{"compound": "MoSi2", "space_group": "I4/mmm", "system": "Ti migration by the vacancy mechanism, on Mo's site, paired with a vacancy of Mo", "method": "optB86b-vdW on r2SCAN geometries", "remark": "not checked against measurements; may not be converged with the cell's size; a structure wasn't relaxed in its final electronic state", "binding energy of the solute–vacancy pair (positive values mean binding) [eV]": 0.05}
{"compound": "fluorinated α-Al2O3(0001) with 15.3×10¹⁴ F/cm²", "system": "reaction Al* + 3 F* + PEt3(g) → Al vacancy + AlF3(PEt3)(g) at a top Al atom (originally bonded to 3 O and 3 F), 1.37 nm² cell", "method": "ωB97M-V//r2SCAN+rVV10", "remark": "not checked against measurements", "overall reaction energy, normalized per atom removed [eV]": 3.02}
{"compound": "β-Ga2O3 film (C2/m phase, (-201) orientation, free-standing, 6 cation layers)", "system": "indexed on a 12.2 × 3.0 × 5.8 Å cell, 2×1 cell, with 2 H2O taken up on each face per 45 Å² cell", "method": "r2SCAN on r2SCAN+rVV10 geometries", "remark": "not checked against measurements; sensitive to the arrangement of H", "absolute value of the vacuum-level discontinuity across the film [eV]": 0.01}
{"compound": "AlH(Me-amd) adsorbed on Al-terminated θ-CuAl2(001)", "system": "Me-amd: N,N'-dimethylacetamidinate", "method": "r2SCAN+rVV10//rev-vdW-DF2", "remark": "the same calculation in rev-vdW-DF2 missed its lab check", "E_form using solid Al and CH4, NH3 and H2 gases as references [eV]": 2.90}
{"compound": "Mo at the coherent twin boundary of a Σ3 (111)[1-10] symmetric tilt bicrystal of fcc Cu", "system": "substituting for Cu, 1.51 solute atoms per nm²", "method": "r²SCAN", "remark": "the solute's site lies off the boundary plane", "minimum Mo-Cu internuclear distance [angstrom]": 2.57, "Bader charge of the Mo solute [e]": 0.57, "normal expansion relative to the clean grain boundary [angstrom]": 0.04}
{"compound": "adsorbed cyclo[CH(SiH2)CHCHCHCH] on the Si-terminated NiSi2(111) surface", "method": "rev-vdW-DF2", "remark": "this method missed its lab check", "formation energy E_f with respect to gaseous SiH4, CH4 and H2 [eV]": 4.47}
{"compound": "beta-Si3N4", "space_group": "P63/m", "system": "As incorporated on the N sublattice, charge +1, spin 1/2, on the N site with 3 Si at a mean 1.73 Å, about C3h symmetry", "method": "HSE06", "remark": "this charge is never the stable one", "total net spin on arsenic atoms [electrons]": 0.61, "total net spin on nitrogen atoms [electrons]": 0.34, "total net spin on silicon atoms [electrons]": 0.05}
{"compound": "unsupported (111) nanosheet of 5 cation layers taken from the cubic P-43m polymorph of HfO2", "system": "at -1.5% biaxial strain, bare, held to its symmetry", "method": "r2SCAN+rVV10", "remark": "not checked against measurements; keeps its phase only while its symmetry is held", "mean bond length in cation plane 1 from the P+ surface [angstrom]": 2.166, "mean bond length in cation plane 2 from the P+ surface [angstrom]": 2.159, "mean bond length in cation plane 3 from the P+ surface [angstrom]": 2.159, "mean bond length in cation plane 4 from the P+ surface [angstrom]": 2.156, "mean bond length in cation plane 5 from the P+ surface [angstrom]": 2.162}
{"compound": "amorphous SiO2 with 4.1 OH/nm²", "system": "reaction O-[C3H9Si]* + MoCp2H2 → O-MoH(C5H5)2* + [C3H9Si]H (MoCp2H2 = bis(cyclopentadienyl)dihydridomolybdenum) at a full inhibitor layer of (dimethylamino)trimethylsilane (bound by SiMe3(NMe2) + H* → SiC3H9* + C2H7N; 2.8 per nm²), less one molecule per cell,, 1.45 nm² cell", "method": "optB88-vdW//r2SCAN+rVV10", "remark": "not checked against measurements; one patch of a glass that a learned potential made; the slab has a lower form", "ΔE_r for forming the adsorbed products from the non-interacting reactants [eV]": 0.49, "ΔE_rxn (separated reactants → separated products) [eV]": 1.36}
{"compound": "amorphous InGaZnO4 of low density (5.53 g/cm³)", "system": "O atom (bonded to 2 In and 1 Ga at 1.87 to 2.10 Å), defect-free, quenched sample 4", "method": "r²SCAN", "remark": "such values missed their lab check; a learned potential made the glass", "¹⁷O quadrupole coupling constant (C_Q) [MHz]": 5.36, "asymmetry η_Q of the quadrupole coupling tensor": 0.61}
{"compound": "gas-phase reaction Si(vinyl)Cl3 → SiHCl3 + C2H2", "method": "PBE0-D3(BJ)", "remark": "not checked against measurements", "H_TS − H_reactants at 298 K, single step [kJ mol⁻¹]": 371.6, "ΔS‡ (298 K, 1 bar), one step [J/(mol K)]": -6}
{"compound": "ZrCl4 adsorbed on bare Ru(0001)", "system": "coverage 0.99 per nm², intact", "method": "r2SCAN+rVV10", "slab deformation energy [eV]": 0.27, "E_def(adsorbate) [eV]": 2.91, "interaction energy of adsorbate and substrate frozen in their adsorbed geometries [eV]": -6.42, "dispersion component of the adsorption energy from the nonlocal correlation functional [eV]": -0.89, "change in vibrational zero-point energy (ZPE) due to adsorption [eV]": 0.01, "highest harmonic ν̃ of the adsorbate [cm⁻¹]": 285}
{"compound": "gaseous tricarbonyl(2,3-dimethylbutadiene)ruthenium (Ru(dmbd)(CO)3)", "system": "C atom (bonded to 3 C and Ru; one of 2 alike), isolated molecule", "method": "r2SCAN+rVV10", "minimum C–C bond length [angstrom]": 1.43, "maximum bond distance r_max(C–C) [angstrom]": 1.50, "C–Ru bond length [angstrom]": 2.21}
{"compound": "wurtzite GaN alloyed with Sc at 41.7% of the cation sites", "system": "(0001) film at -2% biaxial strain, one quasi-random Ga28Sc20N48 cell, single domain", "method": "GGA-PBEsol", "remark": "not checked against measurements", "C11 [GPa]": 275, "C12 [GPa]": 148, "C13 [GPa]": 130, "C33 [GPa]": 244, "C44 [GPa]": 60}
{"compound": "Ta3S2", "space_group": "Aem2", "system": "r2SCAN structure, axes c < a < b", "method": "HSE06 + Boltzmann transport with a constant mean free path", "remark": "the same calculation in r2SCAN missed its lab check; its Fermi surface is small, so slight doping could change this greatly; it may really have a gap in this method; so anisotropic that a polycrystal's value can lie far from the mean", "apparent carrier conc. n_Hall at 295 K (from magnitude of avg. R_H) [×10²² cm⁻³]": 0.0395, "ratio of Hall mobility to mean free path (in nm) at 295 K [cm²/Vs]": 2.73}
{"compound": "antipolar orthorhombic (Pbca) Hf0.5Zr0.5O2 with Gd on 6.25% of the cation sites and compensating vacancies on 1.56% of the O sites", "system": "clamped to the polar phase's (001) plane at -1% biaxial strain, in its own lowest orientation, one quasi-random Hf15Zr15Gd2O63 cell", "method": "GGA-PBEsol", "remark": "not checked against measurements; 4f levels left out", "calculated electronic band gap (counting any defect levels) [eV]": 3.51}
{"compound": "gaseous SF5", "system": "name: sulfur pentafluoride", "method": "r2SCAN-D4//ωB97X-D3(BJ)", "remark": "this method's mean absolute error is over its lab check's limit", "adiabatic electron affinity E_ea [eV]": 3.87}
{"compound": "CuI + CH3 → Cu + CH3I abstraction channel in the gas phase", "method": "PBE0-D3(BJ)//ωB97X-D3(BJ)", "remark": "the same calculation in ωB97M-V missed its lab check on transition metals' reaction enthalpies", "ΔH_rxn at 298 K [kJ mol⁻¹]": 30.4}
{"compound": "bixbyite In2O3", "space_group": "Ia-3", "system": "Sc on In's site, C2-symmetric In site, neutral, 1e20 defects/cm³", "method": "PBEsol (partly with r2SCAN force constants) + T-matrix and Boltzmann transport", "remark": "the same calculation in r2SCAN missed its lab check", "avg. phonon-defect scattering rate (ΔM only, f = 0.5 THz) [ns⁻¹]": 0.0062, "avg. phonon-defect scattering rate (ΔM only, f = 1 THz) [ns⁻¹]": 0.094, "avg. phonon-defect scattering rate (ΔM only, f = 1.5 THz) [ns⁻¹]": 0.46, "avg. phonon-defect scattering rate (ΔM only, f = 2 THz) [ns⁻¹]": 1.4, "avg. phonon-defect scattering rate (ΔM only, f = 3 THz) [ns⁻¹]": 7.1, "avg. phonon-defect scattering rate (ΔM only, f = 4 THz) [ns⁻¹]": 26}
{"compound": "InGaZnO4 (R3m) with Zr on 11.1% of the Zn sites (1.4×10²¹ cm⁻³)", "system": "crystal with Ga and Zn in separate layers, periodic array of neutral dopants, at the undoped r2SCAN lattice, no spin-orbit coupling", "method": "TASK on r2SCAN geometries", "remark": "the same calculation in HSE06 missed its lab check", "cc component of the optical mass tensor for undoped host bands rigidly filled to the same electron density [m0]": 1.08, "rigid-band optical mass m*_opt perpendicular to c of the undoped crystal at matched electron density [m0]": 0.531}
{"compound": "SiH3CHSiH3 + H⁺ dissociation channel of isolated CH2(SiH3)2⁺", "system": "parent molecule: 1,3-disilapropane", "method": "ωB97M-V//ωB97X-D3(BJ)", "remark": "not checked against measurements", "dissociation energy (T = 0 K) [eV]": 7.72}
{"compound": "reaction SnH(SiH3)(g) + e⁻ → SnH⁻(g) + SiH3(g)", "method": "ωB97M-V//ωB97X-D3(BJ)", "remark": "not checked against measurements", "thermodynamic threshold energy at 0 K [eV]": 1.11}
{"compound": "gas-phase reaction IrH(CO)4 → IrH(CO)3 + CO", "method": "r2SCAN-D4//PBE0-D3(BJ)", "remark": "not checked against measurements", "enthalpy of reaction at 298 K [kJ mol⁻¹]": 129.1}
{"compound": "a single Cu adatom on two layers of pseudomorphic Pt on Ir(111)", "method": "r2SCAN+rVV10", "remark": "this method missed its lab check on metal adatoms; the added element's arrangement is assumed", "atomic adsorption energy with respect to the isolated atom (negative means binding) [eV]": -3.588}